Simulation summary

[r2SCAN+rVV10] solid ZrF4 (C2/c), etch reaction ZrF4(s) + CH3CN(g) → ZrF4(CH3CN)(g): ΔE_overall per atom removed = 1.78 eV
[RPBE//r2SCAN+rVV10] α-AlF3(01-12) plus one AlF3 unit, reaction Al* + 3 F* + 3 CH3SH(g) → Al(SCH3)3(g) + 3 HF(g) at the added Al atom (originally bonded to 5 F), 1.92 nm² supercell (remark: r2SCAN+rVV10 missed its lab check on which materials etch): ΔE_overall per atom removed = 4.04 eV
[RPBE//r2SCAN+rVV10] (0001)-oriented LaF3 surface, reaction La* + 3 F* + 2 CO(g) → La vacancy + LaF3(CO)2(g) at a top La atom (originally bonded to 9 F), 1.33 nm² supercell (remark: not checked against measurements): ΔE_overall per atom removed = 2.67 eV
[r2SCAN+rVV10] a-Al2O3 with 7.2 F/nm², reaction Al* + 3 F* + 3 HBr(g) → Al vacancy + AlBr3(g) + 3 HF(g) at a top Al atom (originally bonded to 2 O and 2 F), 1.11 nm² supercell (remark: this method missed its lab check on which materials etch; one patch of a glass that a learned potential made; the surface is metastable, as it has a lower form): ΔE_overall per atom removed = 3.99 eV
[r2SCAN+rVV10] (100)-oriented HfF4 surface, reaction Hf* + 4 F* + 3 HBr(g) → Hf vacancy + HfFBr3(g) + 3 HF(g) at a top Hf atom (originally bonded to 6 F), 1.52 nm² supercell (remark: this method missed its lab check on which materials etch): ΔE_overall per atom removed = 4.20 eV
[rev-vdW-DF2//r2SCAN+rVV10] (10-14)-oriented CoCl2 surface, reaction Co* + 2 Cl* + 2 CH3OH(g) → Co vacancy + Co(OCH3)2(g) + 2 HCl(g) at a top Co atom (originally bonded to 5 Cl), 1.49 nm² supercell (remark: r2SCAN+rVV10 missed its lab check on which materials etch): ΔE_overall per atom removed = 3.33 eV
[ωB97M-V//r2SCAN+rVV10] Cl-terminated m-HfO2(-111) (9.2 Cl nm⁻²), reaction Hf* + 4 Cl* + 2 CH4(g) → Hf vacancy + HfCl2(CH3)2(g) + 2 HCl(g) at a top Hf atom (originally bonded to 4 O and 3 Cl), 1.31 nm² supercell (remark: r2SCAN+rVV10 missed its lab check on which materials etch; includes the strain of a crowded layer; may include a rearrangement of the surface): ΔE_overall per atom removed = 5.95 eV
[r2SCAN+rVV10] (10-14)-oriented NiCl2 surface, reaction Ni* + 2 Cl* + 2 NMe3(g) → Ni vacancy + NiCl2(NMe3)2(g) at a top Ni atom (originally bonded to 5 Cl), 1.44 nm² supercell (remark: not checked against measurements): ΔE_overall per atom removed = 0.71 eV
[RPBE//r2SCAN+rVV10] solid ZnO (P63mc), etch reaction ZnO(s) + 2 CH3COOH(g) → Zn(CH3COO)2(g) + H2O(g) (remark: only r2SCAN+rVV10 has a lab check's verdict): ΔE_overall per atom removed = 0.18 eV
[rev-vdW-DF2//r2SCAN+rVV10] solid In2O3 (Ia-3), etch reaction 1/2 In2O3(s) + 3 HCl(g) + TMEDA(g) → InCl3(TMEDA)(g) + 1.5 H2O(g) (TMEDA = tetramethylethylenediamine) (remark: only r2SCAN+rVV10 has a lab check's verdict; the last uptake includes an O atom's return to its site): ΔE_overall per atom removed = -2.10 eV
[RPBE//r2SCAN+rVV10] HfF4 (amorphous), reaction Hf* + 4 F* + SiI4(g) → Hf vacancy + HfF3I(g) + SiFI3(g) at a top Hf atom (originally bonded to 6 F), 1.39 nm² supercell (remark: r2SCAN+rVV10 missed its lab check on which materials etch; one site of one small amorphous model): ΔE_overall per atom removed = 0.58 eV
[rev-vdW-DF2//r2SCAN+rVV10] solid GaF3 (R-3c), etch reaction GaF3(s) + 2 CH4(g) → GaF(CH3)2(g) + 2 HF(g) (remark: only r2SCAN+rVV10 has a lab check's verdict): ΔE_overall per atom removed = 3.69 eV
[HSE06-D3(BJ)//r2SCAN+rVV10] HfO2(-111) (monoclinic, fluorinated surface, 18.3 F/nm²), reaction Hf* + 4 F* + 4 Sn(acac)2(g) → Hf vacancy + Hf(acac)4(g) + 4 SnF(acac)(g) at a top Hf atom (originally bonded to already come out onto the surface, 6.3 Å from its site, and has 6 F), reconstructed surface, 1.31 nm² cell (remark: r2SCAN+rVV10 missed its lab check on which materials etch; the surface has many rebuilt forms, and lower ones may exist; the surface is metastable, as it has a lower form): ΔE_overall per atom removed = 1.78 eV
[rev-vdW-DF2//r2SCAN+rVV10] fluorinated (010)-oriented beta-phase Ga2O3, fluorine areal density 11.6×10¹⁴ cm⁻², reaction Ga* + 3 F* + 3 HI(g) → Ga vacancy + GaI3(g) + 3 HF(g) at a top Ga atom (originally bonded to 3 F and 2 O), 1.37 nm² supercell (remark: r2SCAN+rVV10 missed its lab check on which materials etch; the surface is metastable, as it has a lower form): ΔE_overall per atom removed = 2.28 eV